Calculated properties

Within rev-vdW-DF2, a 3-atom Mn cluster on α-cristobalite SiO2(101) with 4.9 F per nm² (lowest form found, unreacted with the surface) (remark: the same calculation in r2SCAN+rVV10 missed its lab check) is found to have an energy per atom to break the cluster up completely into isolated adatoms on the surface of 0.91 eV and an Eb = (E_slab + n E_atom − E_cluster/slab)/n of 1.04 eV.